Computed values

PBEsol gives antimony-doped wurtzite GaN (8.33% of cation sites) (0 GPa, one Ga44Sb4N48 quasirandom supercell, spatially uniform +P to −P switching through P6_3/mmc) (remark: not checked against measurements) an energy of the reversed state relative to the start, with the dopants left in place of 3.3 meV per formula unit and a spontaneous polarization (half the charge switched along c) of 130.7 μC/cm².

LDA gives La,Ta-codoped polar orthorhombic Hf0.5Zr0.5O2 (Pca2₁) with 6.25% La and 6.25% Ta on the cation sites (stress-free cell, one SQS of composition Hf14Zr14La2Ta2O64, uniform +P to -P reversal, polar ↔ spacer layers) (remark: not checked against measurements) an energy of the reversed state relative to the start, with the dopants left in place of -3.6 meV per formula unit and a spontaneous polarization (half the charge switched along c) of 54.7 μC/cm².

LDA predicts that Sc,Nb-codoped polar orthorhombic HfO2 (Pca2₁) with 6.25% Sc and 6.25% Nb on the cation sites (stress-free cell, one SQS of composition Hf28Sc2Nb2O64, uniform +P to -P reversal, polar ↔ spacer layers) (remark: not checked against measurements) has an energy of the reversed state relative to the start, with the dopants left in place of 1.1 meV per formula unit and a spontaneous polarization (half the charge switched along c) of 57.5 μC/cm².

LDA predicts that Lu,Ta-codoped polar orthorhombic Hf0.5Zr0.5O2 (Pca2₁) with 6.25% Lu and 6.25% Ta on the cation sites (stress-free cell, one SQS of composition Hf14Zr14Lu2Ta2O64, uniform +P to -P reversal, polar ↔ spacer layers) (remark: not checked against measurements) has an energy of the reversed state relative to the start, with the dopants left in place of -1.6 meV per formula unit and a spontaneous polarization (half the charge switched along c) of 56.6 μC/cm².

PBEsol predicts that Ga,Ta-codoped polar orthorhombic Hf0.5Zr0.5O2 (Pca2₁) with 12.5% Ga and 12.5% Ta on the cation sites (stress-free cell, one SQS of composition Hf12Zr12Ga4Ta4O64, uniform +P to -P reversal, polar ↔ spacer layers) (remark: not checked against measurements) has an energy of the reversed state relative to the start, with the dopants left in place of 11.7 meV per formula unit and a spontaneous polarization (half the charge switched along c) of 44.2 μC/cm².

r²SCAN+rVV10 predicts that vacancy-compensated Mg-doped Pca2₁ ZrO2, Mg on 3.12% of cation sites and vacancies on 1.56% of O sites ((001) film with ε_xx = ε_yy = +2% in the film plane, one Zr31MgO63 SQS supercell, all polar units switched together via the tetragonal phase) (remark: not checked against measurements; the tetragonal structure is no minimum here, so the path may pass by others) has an energy of the reversed state relative to the start, with the dopants left in place of 7.4 meV per formula unit and a spontaneous polarization (half the charge switched along c) of 41.7 μC/cm².

r2SCAN gives polar orthorhombic (Pca21) ZrO2 with Sn on 3.12% of the cation sites (stress-free, one quasi-random Zr31SnO64 cell, uniform polarization reversal with the polar and spacer layers swapping roles) (remark: not checked against measurements) an energy of the reversed state relative to the start, with the dopants left in place of -0.1 meV per formula unit and a spontaneous polarization (half the charge switched along c) of 50.3 μC/cm².

PBEsol gives ZrO2, polar orthorhombic Pca21 structure, O sublattice 3.12% vacant with no charge compensation (Zr32O62 simulation cell under stress-free conditions, homogeneous 180° switching with the roles of the ferroelectric and spacer layers reversed) (remark: not checked against measurements; an electronic state is unsure) an energy of the reversed state relative to the start, with the dopants left in place of 12.7 meV per formula unit and a spontaneous polarization (half the charge switched along c) of 55.9 μC/cm².

PBEsol predicts that polar orthorhombic (Pca2_1) HfO2, Gd on 3.12% of cation sites, Sc on 3.12% of cation sites, compensating O vacancies on 1.56% of O sites (stress-free cell, one SQS of composition Hf30GdScO63, uniform +P to -P reversal, polar ↔ spacer layers) (remark: not checked against measurements) has an energy of the reversed state relative to the start, with the dopants left in place of 18.8 meV per formula unit and a spontaneous polarization (half the charge switched along c) of 50.9 μC/cm².

PBEsol predicts that Hf0.25Zr0.75O2, polar orthorhombic Pca21 structure, O sublattice 6.25% vacant with no charge compensation (stress-free cell, one SQS of composition Zr24Hf8O60, uniform +P to -P reversal, polar ↔ spacer layers) (remark: not checked against measurements; an electronic state is unsure) has an energy of the reversed state relative to the start, with the dopants left in place of 16.2 meV per formula unit.

PBEsol predicts that polar orthorhombic (Pca21) HfO2 with Sm on 6.25% of the cation sites and compensating vacancies on 1.56% of the O sites (stress-free, one quasi-random Hf30Sm2O63 cell, uniform polarization reversal with the polar and spacer layers swapping roles) (remark: not checked against measurements) has an energy of the reversed state relative to the start, with the dopants left in place of 20.2 meV per formula unit and a spontaneous polarization (half the charge switched along c) of 48.5 μC/cm².

r2SCAN predicts that vacancy-compensated Mg-doped Pca2₁ HfO2, Mg on 3.12% of cation sites and vacancies on 1.56% of O sites (film orientation (111), biaxial strain +1%, one Hf31MgO63 SQS, switching path: uniform, polar ↔ spacer layer swap) (remark: not checked against measurements) has an energy of the reversed state relative to the start, with the dopants left in place of 14.3 meV per formula unit and a spontaneous polarization (half the charge switched along c) of 46.6 μC/cm².

r²SCAN+rVV10 predicts that Gd,Nb-codoped polar orthorhombic HfO2 (Pca2₁) with 6.25% Gd and 6.25% Nb on the cation sites (stress-free cell, one SQS of composition Hf28Gd2Nb2O64, uniform +P to -P reversal, polar ↔ spacer layers) (remark: not checked against measurements) has an energy of the reversed state relative to the start, with the dopants left in place of -1.8 meV per formula unit and a spontaneous polarization (half the charge switched along c) of 53.8 μC/cm².

LDA predicts that La,Mo-codoped polar orthorhombic HfO2 (Pca2₁) with 6.25% La and 3.12% Mo on the cation sites (stress-free cell, one SQS of composition Hf29La2MoO64, uniform +P to -P reversal, polar ↔ spacer layers) (remark: not checked against measurements) has an energy of the reversed state relative to the start, with the dopants left in place of 3.2 meV per formula unit and a spontaneous polarization (half the charge switched along c) of 55.0 μC/cm².

r2SCAN gives vacancy-compensated Sr-doped Pca2₁ ZrO2, Sr on 3.12% of cation sites and vacancies on 1.56% of O sites (film orientation (001), biaxial strain +1%, one Zr31SrO63 SQS, switching path: uniform, polar ↔ spacer layer swap) (remark: not checked against measurements) an energy of the reversed state relative to the start, with the dopants left in place of 15.9 meV per formula unit and a spontaneous polarization (half the charge switched along c) of 42.8 μC/cm².

PBEsol predicts that polar orthorhombic (Pca21) HfO2 with Gd on 6.25% of the cation sites, Ce on 3.12% of the cation sites and compensating vacancies on 1.56% of the O sites (stress-free, one quasi-random Hf29Gd2CeO63 cell, uniform polarization reversal with the polar and spacer layers swapping roles) (remark: not checked against measurements) has an energy of the reversed state relative to the start, with the dopants left in place of 22.3 meV per formula unit and a spontaneous polarization (half the charge switched along c) of 46.6 μC/cm².

r2SCAN gives Hf0.5Zr0.5O2:(Ta,N) in the polar Pca2₁ phase, 3.12% cation-site Ta and 1.56% anion-site N (stress-free cell, one SQS of composition Zr16Hf15TaO63N, uniform +P to -P reversal, polar ↔ spacer layers) (remark: not checked against measurements) an energy of the reversed state relative to the start, with the dopants left in place of 6.1 meV per formula unit and a spontaneous polarization (half the charge switched along c) of 52.1 μC/cm².

LDA predicts that polar orthorhombic (Pca21) ZrO2 with Y on 6.25% of the cation sites and compensating vacancies on 1.56% of the O sites ((001) film at +3% biaxial strain, one quasi-random Zr30Y2O63 cell, uniform polarization reversal through the tetragonal structure) (remark: not checked against measurements; the tetragonal structure is no minimum here, so the path may pass by others) has an energy of the reversed state relative to the start, with the dopants left in place of 10.8 meV per formula unit and a spontaneous polarization (half the charge switched along c) of 41.9 μC/cm².

LDA predicts that vacancy-compensated Co-doped Pca2₁ HfO2, Co on 3.12% of cation sites and vacancies on 1.56% of O sites (stress-free cell, one SQS of composition Hf31CoO63, uniform +P to -P reversal, polar ↔ spacer layers) (remark: not checked against measurements) has an energy of the reversed state relative to the start, with the dopants left in place of 20.9 meV per formula unit and a spontaneous polarization (half the charge switched along c) of 54.1 μC/cm².

r²SCAN+rVV10 predicts that vacancy-compensated Ca-doped Pca2₁ HfO2, Ca on 3.12% of cation sites and vacancies on 1.56% of O sites (film orientation (111), biaxial strain 0%, one Hf31CaO63 SQS, switching path: uniform, polar ↔ spacer layer swap) (remark: not checked against measurements) has an energy of the reversed state relative to the start, with the dopants left in place of 18.0 meV per formula unit, a spontaneous polarization (half the charge switched along c) of 50.3 μC/cm² and a spontaneous polarization (normal to the film) of 29.3 μC/cm².

LDA gives polar orthorhombic (Pca21) Hf0.5Zr0.5O2 with Y on 12.5% of the cation sites and Ta on 12.5% of the cation sites (stress-free, one quasi-random Hf12Zr12Y4Ta4O64 cell, uniform polarization reversal with the polar and spacer layers swapping roles) (remark: not checked against measurements) an energy of the reversed state relative to the start, with the dopants left in place of -7.2 meV per formula unit and a spontaneous polarization (half the charge switched along c) of 55.6 μC/cm².

r2SCAN gives Sc,Nb-codoped polar orthorhombic ZrO2 (Pca2₁) with 12.5% Sc and 12.5% Nb on the cation sites (stress-free cell, one SQS of composition Zr24Sc4Nb4O64, uniform +P to -P reversal, polar ↔ spacer layers) (remark: not checked against measurements) an energy of the reversed state relative to the start, with the dopants left in place of 3.1 meV per formula unit and a spontaneous polarization (half the charge switched along c) of 51.6 μC/cm².

r2SCAN gives HfO2, polar orthorhombic Pca21 structure, O sublattice 1.56% vacant with no charge compensation (Hf32O63 simulation cell under stress-free conditions, homogeneous 180° switching with the roles of the ferroelectric and spacer layers reversed) (remark: not checked against measurements) an energy of the reversed state relative to the start, with the dopants left in place of 8.4 meV per formula unit and a spontaneous polarization (half the charge switched along c) of 52.5 μC/cm².

r²SCAN+rVV10 predicts that polar orthorhombic (Pca21) HfO2 with uncompensated vacancies on 1.56% of the O sites ((001) film at +2% biaxial strain, Hf32O63 cell, uniform polarization reversal through the tetragonal structure) (remark: not checked against measurements; the tetragonal structure is no minimum here, so the path may pass by others) has an energy of the reversed state relative to the start, with the dopants left in place of 0.0 meV per formula unit and a spontaneous polarization (half the charge switched along c) of 47.7 μC/cm².

r2SCAN predicts that Al-substituted polar orthorhombic Hf0.5Zr0.5O2 with Al on 6.25% of cation sites, having compensating vacancies on 1.56% and uncompensated vacancies on 3.12% of its O sites (stress-free cell, one SQS of composition Hf15Zr15Al2O61, uniform +P to -P reversal, polar ↔ spacer layers) (remark: not checked against measurements; an electronic state is unsure) has an energy of the reversed state relative to the start, with the dopants left in place of 48.7 meV per formula unit and a spontaneous polarization (half the charge switched along c) of 42.8 μC/cm².

LDA gives vacancy-compensated Sc-doped Pca2₁ Hf0.5Zr0.5O2, Sc on 6.25% of cation sites and vacancies on 1.56% of O sites ((001) film with ε_xx = ε_yy = +3% in the film plane, one Hf15Zr15Sc2O63 SQS supercell, all polar units switched together via the tetragonal phase) (remark: not checked against measurements; the tetragonal structure is no minimum here, so the path may pass by others) an energy of the reversed state relative to the start, with the dopants left in place of 6.4 meV per formula unit and a spontaneous polarization (half the charge switched along c) of 43.6 μC/cm².

LDA predicts that Sc,Ta-codoped polar orthorhombic ZrO2 (Pca2₁) with 6.25% Sc and 6.25% Ta on the cation sites (stress-free cell, one SQS of composition Zr28Sc2Ta2O64, uniform +P to -P reversal, polar ↔ spacer layers) (remark: not checked against measurements) has an energy of the reversed state relative to the start, with the dopants left in place of 1.1 meV per formula unit and a spontaneous polarization (half the charge switched along c) of 56.8 μC/cm².

LDA predicts that polar orthorhombic (Pca2_1) HfO2, Al on 6.25% of cation sites, Ce on 3.12% of cation sites, compensating O vacancies on 1.56% of O sites (stress-free cell, one SQS of composition Hf29Al2CeO63, uniform +P to -P reversal, polar ↔ spacer layers) (remark: not checked against measurements) has an energy of the reversed state relative to the start, with the dopants left in place of 16.4 meV per formula unit and a spontaneous polarization (half the charge switched along c) of 49.3 μC/cm².

r²SCAN+rVV10 gives polar orthorhombic (Pca21) HfO2 with Y on 12.5% of the cation sites and F on 6.25% of the anion sites (stress-free, one quasi-random Hf28Y4O60F4 cell, uniform polarization reversal with the polar and spacer layers swapping roles) (remark: not checked against measurements) an energy of the reversed state relative to the start, with the dopants left in place of 68.9 meV per formula unit and a spontaneous polarization (half the charge switched along c) of 48.9 μC/cm².

r²SCAN+rVV10 predicts that polar orthorhombic (Pca2_1) Hf0.5Zr0.5O2, Y on 3.12% of cation sites, Sc on 3.12% of cation sites, compensating O vacancies on 1.56% of O sites (stress-free cell, one SQS of composition Hf15Zr15YScO63, uniform +P to -P reversal, polar ↔ spacer layers) (remark: not checked against measurements) has an energy of the reversed state relative to the start, with the dopants left in place of 17.5 meV per formula unit and a spontaneous polarization (half the charge switched along c) of 50.0 μC/cm².

r²SCAN+rVV10 predicts that polar orthorhombic (Pca21) Hf0.5Zr0.5O2 with Ce on 6.25% of the cation sites ((111) film at -1% biaxial strain, one quasi-random Hf15Zr15Ce2O64 cell, uniform polarization reversal with the polar and spacer layers swapping roles) (remark: not checked against measurements) has an energy of the reversed state relative to the start, with the dopants left in place of -0.7 meV per formula unit, a spontaneous polarization (half the charge switched along c) of 52.9 μC/cm² and a spontaneous polarization (normal to the film) of 31.2 μC/cm².